DFT results

a-HfO₂ with OH at 6.7 per nm², then chlorine-substituted (Cl for OH, 1.7 per nm²), recoil ejection of Hf from the surface, kick along the outward normal to the Hf atom, which has 6 Hf-O and 1 Hf-Cl bonds to the surface and lies 3.57 Å below the highest atom, 1.19 nm² cell at 0 K, one trajectory after a recoil of 12.68 eV, the departing fragment being the kicked atoms with any ligands that hung on them, less any that have broken away
functional: r²SCAN molecular dynamics
remark: may be off, as the trajectory didn't conserve energy well; a learned potential made the glass
inward force on the departing fragment at 14.8 fs: 7.87 eV/Å
inward force on the departing fragment at 31.3 fs: 7.70 eV/Å
inward force on the departing fragment at 53.8 fs: 5.09 eV/Å
inward force on the departing fragment at 89.8 fs: 2.22 eV/Å
inward force on the departing fragment at 151.3 fs: -0.02 eV/Å
inward force on the departing fragment at 238.3 fs: -1.87 eV/Å

N substituting for O near the a-Al₂O₃/a-InGaZnO₄ interface, at a depth of 2.6 Å in amorphous Al₂O₃ from interface 2, 2-fold coordinated by Al
functional: TASK
remark: one site in one model; a metastable level in HSE06; the glass itself may hold the carrier; not converged with the cell's size; its depth differs with its charge; the same calculation in HSE06 missed its lab check
Fermi level above the amorphous InGaZnO₄ VBM at which charge states +2 and +1 have equal formation energy: 0.39 eV

Fe on Si's site near the interface of pseudomorphic Si0.75Ge0.25 on Si(001), 2.1 Å into the Si₀.₇₅Ge₀.₂₅ from interface 1, site bonded to 4 Si
functional: HSE06 hybrid DFT
remark: one site in one model
thermodynamic charge transition level ε(0/-1) referenced to the Si₀.₇₅Ge₀.₂₅ valence band maximum: 0.20 eV
E_c − E(0/-1), Si₀.₇₅Ge₀.₂₅: 0.71 eV
0/-1 CTL with respect to the VBM of Si: 0.46 eV
E_CBM(Si) − ε(0/-1): 0.67 eV
thermodynamic charge transition level ε(-1/-2) referenced to the Si₀.₇₅Ge₀.₂₅ valence band maximum: 0.87 eV
E_c − E(-1/-2), Si₀.₇₅Ge₀.₂₅: 0.04 eV

Ni in Fm-3m, No. 225, Zr–vacancy pair, at the global minimum of its migration energy profile
functional: DFT (PBEsol)
remark: the same calculation in RPBE missed its lab check
defect relaxation volume: 4.5 Å³